DFT results

Task: estimate the ωB97X-D3(BJ) result for gaseous As(OH)⁺ (doublet, cation of: hydroxoarsenic).
Answer: As-O distance 1.678 Å

Q: What does DD-r²SCAN give for a Ga atom occupying a Hf lattice site in ordered Hf₀.₅Zr₀.₅O₂ in Pc (net spin 1 μB at charge -2 and 0 μB at charge -3) (remark: one charge is never the lowest (negative U); the same atoms are lower as another defect; a lower electronic state was found; such values missed their lab check)?
A: The relaxation energy (charge -2, from the geometry of charge -3) is 1.72 eV, the Huang Rhys factor (charge -2, from the geometry of charge -3) is 64, the effective phonon energy (charge -2, along the -2/-3 configuration coordinate) is 24 meV, the relaxation energy (charge -3, from the geometry of charge -2) is 1.05 eV, the Huang Rhys factor (charge -3, from the geometry of charge -2) is 40 and the effective phonon energy (charge -3, along the -2/-3 configuration coordinate) is 21 meV.

Task: estimate the ωB97M(2)//PBE0-D3(BJ) result for the gas-phase reaction P(NMe2)3 + NH3 → P(NH2)(NMe2)2 + HNMe2 (remark: not checked against measurements; the barrier from the reactants' complex may be much higher).
Answer: activation enthalpy at 298 K (one step, from separated reactants) 186.5 kJ/mol

Q: What does r²SCAN ΔSCF give for a complex of a Cl atom occupying an O lattice site and an O interstitial in alpha-aluminum(III) oxide in R3̄c (charge +1, atom: Al with 5 O at 1.76 to 2.04 Å and 1 Cl at 2.30 Å, 2.3 Å from the defect) (remark: such values missed their lab check, which had only other elements)?
A: The core-level Al 2p binding-energy shift (relative to the perfect crystal) is 0.75 eV, the initial-state part of the Al 2p shift (relative to the perfect crystal) is 0.82 eV and the final-state (screening) part of the Al 2p shift (relative to the perfect crystal) is -0.07 eV.

Q: What does HSE06 (relaxed in HSE06) give for hydrogen interstitial defect in amorphous In-Ga-Zn oxide of metal composition In:Ga:Zn = 1:1:2 (162-atom sample no. 5, Fermi level at the conduction band minimum, against ½H2) (remark: a learned potential made the glass; not checked against measurements)?
A: The formation energy at the most stable site (charge +1) is -0.99 eV and the formation energy at the most stable site (charge -1, counting only the hydride at -1) is 0.77 eV.

Task: estimate the r²SCAN+rVV10 + SOC result for vanadium on W's site beside C on S's site in free-standing monolayer 2H-WS2 (remark: such values missed their lab check).
Answer: transition level above valence band (+1/0) -0.33 eV, transition level below conduction band (+1/0) 2.04 eV, transition level relative to the vacuum level (+1/0) -6.05 eV, transition level above valence band (0/-1) 0.58 eV, transition level below conduction band (0/-1) 1.13 eV and transition level relative to the vacuum level (0/-1) -5.14 eV

Q: What does ωB97M-V//ωB97X-D3(BJ) give for the gas-phase dissociative ionization e⁻ + Hmmp → CH3OCH2C(CH3)2 + OH⁺ + 2 e⁻ (parent molecule: 1-methoxy-2-methyl-2-propanol)?
A: The thermochemical threshold energy at 0 K is 17.10 eV.

Task: estimate the rev-vdW-DF2 result for N(CH₃)₃* dissociation to CH₃N(CH₂)CH₃* + H* at the (111) surface of copper (remark: not checked against measurements).
Answer: reaction energy (each species adsorbed separately) 0.75 eV

Q: What does transition-state theory on optB88-vdW//r²SCAN+rVV10 give for the reaction O-[C4H12NSi]* + MoOF4 → O-MoOF3* + [C4H12NSi]F at a full inhibitor layer of bis(dimethylamino)dimethylsilane (bound by SiMe2(NMe2)2 + H* → SiC4H12N* + C2H7N; 2.1 per nm²), less one molecule per cell, on amorphous SiO₂ with 4.1×10¹⁴ OH/cm² (1.45 nm² cell, gas at 10 Pa) (remark: not checked against measurements; an unconfirmed saddle; one patch of a glass that a learned potential made; the reference layer relaxed to a lower form; the slab has a lower form; with estimated vibrations)?
A: The log10 of the net rate per site in s⁻¹, ignoring competing reactions (250 °C) is -4.9, the log10 of the net rate per site in s⁻¹, ignoring competing reactions (400 °C) is -4.0 and the log10 of the net rate per site in s⁻¹, ignoring competing reactions (550 °C) is -3.3.

Q: What does DD-PBE0 on HSE06 geometries give for a complex of a P atom occupying a C lattice site and a C-site vacancy in 4H-carborundum in P6₃mc (4H polytype, charge +2, spin 1/2, on the quasi-cubic site of C and the quasi-cubic site of C, about C1 symmetry, nucleus: P with 4 Si at 2.16 to 2.21 Å, part of the defect, 3.56 Å from the atom with the most spin)?
A: The net spin on the atom (in its Voronoi cell) is 0.006 electrons.

Q: What does r²SCAN on r²SCAN+rVV10 geometries give for a surface Ru atom (bonded to 6 Al and 4 Ru, and to Cl of the adsorbate; level with the adsorbate-free surface's top heavy atom; one of 2 alike) beside reacted ClF3 (split into Cl (on Al and Ru), F (on Al and Ru) and 2 × F (on Al)) on bare RuAl(110) (coverage 1.00 per nm²) (remark: other products may be lower)?
A: The Bader charge of Ru (ground state) is -1.57 e and the Bader charge of Ru (with the core hole, counting its charge) is -1.45 e.

Q: What does r²SCAN on r²SCAN+rVV10 geometries give for a substrate-free ZrO₂ film with a thickness of 6 cation layers, cut parallel to the (001) plane of the polar Pca21 crystal (polar axis c, with 1 HCl taken up on each face per 27 Å² cell, faces named by its polarization as cut) (remark: not checked against measurements; the film left that phase as it relaxed, and what it became depends on the search; rough, as the bare film leaves this phase)?
A: The energy change from the bare film (per HCl taken up, negative if favorable) is -1.642 eV.

Task: estimate the r²SCAN+rVV10 result for the band of the antisymmetric Hf-Cl stretch of Cl bonded to Hf (2 modes per cell) at the reacting site after the step Si-H* + HfCl4 → Si-HfCl3* + HCl on Si(111), with one H on each top Si atom (1.2 nm² cell) (remark: not checked against measurements; this method's intensities are noisy on Si and Ge, and weak ones by twofold or more; the product may have lower forms).
Answer: infrared intensity (per cell, field normal to the surface) 0.0 km/mol

Task: estimate the rev-vdW-DF2 result for solid C4H9F3Si (SMILES C[Si](C)(C)C(F)(F)F) (molecular crystal, space group P21/m, 2 formula units per primitive cell) (remark: this method missed its lab check on differences between like compounds).
Answer: change in zero-point energy on sublimation -2.8 kJ/mol

Q: What does HSE give for one H substituting for O in amorphous In-Ga-Zn oxide (In:Ga:Zn = 3:1:2) (Fermi level at the conduction band minimum, against ½O2 and ½H2) (remark: a learned potential made the glass; not checked against measurements; some of its traps are shallow in r2SCAN, and may ionise in a larger cell)?
A: The standard deviation over sites of the formation energy (charge -1) is 0.55 eV.

Task: estimate the r²SCAN+rVV10 result for a single Mo adatom at a close-packed step, with In in every second site of its edge, of Mo(110) (remark: this method missed its lab check on metal adatoms; the adatom is metastable, as it's lower once it enters or rearranges the surface; the slab's magnetism may be an artefact; the added element's arrangement is assumed).
Answer: adsorption energy at the step's foot, from the free atom (negative if bound) -5.387 eV